We ran DFT-r2SCAN on a (010)-oriented surface of ordered Ga0.5Al0.5As0.5Sb0.5 (#8) (d_slab = 4.2 Å) and found that its computed band gap is 1.91 eV.